* Nb₂WO₈ (Cmmm): r2SCAN (remark: doubtful: it includes the strain energy of another functional's geometry) mixing energy relative to W₃O₈ and Nb₃O₈ in the Cmmm structure -162.2 meV per atom